Simulation summary

Crystal, Case, Functional, Average number of solute–outer water hydrogen bonds with the solute as donor, Average number of HBs accepted from the outer solvating waters
C6H14NO4(1+) (solvent: water), "singlet, protonated at alcohol O ×2, amine N and carboxyl O; ligand, in any protonation state: bicinate", B3LYP-D4/C-PCM with 12 explicit outer waters, 3.7, 4.3